Formula; Space group; Case; Functional; Remark; Result
Co2Pt2NiAl; P4mm, No. 99; -; DFT (PBEsol); without LO-TO splitting; highest optical phonon frequency at Γ 331 cm^-1
ZrSiP2; P1, No. 1; arsenic substituting for phosphorus (next to 1 Si), 1 in 14; r2SCAN meta-GGA; -; average DOS within approximately ±0.4 eV of the Fermi level 0.076 states/eV per atom
CaMg14Hf; P-6m2; -; HSE06 hybrid DFT; -; average DOS within approximately ±0.4 eV of the Fermi level 0.460 states/eV per atom
Zr2Sn; -; slab model of the (100) surface, about 8 Å thick, with Ge for the outermost Sn; HSE06 hybrid DFT; -; WF 3.17 eV
VMoNbS6; Cm, No. 8; ultrathin sheet, 1 layer; r2SCAN+D3(BJ); -; "nearest-neighbor distance averaged over all atoms 2.377 angstrom; thickness excluding van der Waals radii 3.147 angstrom; unit cell dimension a 3.230 angstrom; unit-cell parameter b 16.74 angstrom"
ScSe2; C2/m; (001) surface, 20.9 Å film; HISS; -; calculated E_gap 1.70 eV
Ca3PdGe3; Cmcm; neutral C interstitial, 28-atom cell; r2SCAN meta-GGA; -; average DOS within approximately ±0.4 eV of the Fermi level 0.296 states/eV per atom
Ni2InSn2; -; (100) film, about 9 Å thick ({100} on the underlying tetragonal axes), with Bi for the outermost Sn; WC; doubtful; average DOS within approximately ±0.2 eV of the Fermi level 0.528 states/eV per atom